Calculated properties

At the PBEsol ΔSCF on r2SCAN+rVV10 geometries level, a surface Ru atom (bonded to O and 9 Ru, and to Cl of the adsorbate; 1.1 Å below the adsorbate-free surface's top heavy atom; one of 4 alike) beside reacted SiMeCl3 (split into CH3ClSi (on O and Ru) and 2 × Cl (on Ru)) on (0001) face of ruthenium with 25% of its hcp hollows filled by oxygen in a 2×2 superstructure (coverage = 0.99/nm2) (remark: its lab check passed, but had no case like this; other products may be lower) shows a binding energy of the Ru 3d5/2 photoemission line (zero at the Fermi level, calibrated using one measured line) of 280.10 eV and a binding energy offset of the ruthenium 3d5/2 photoemission peak from the substrate's own peak of 0.11 eV.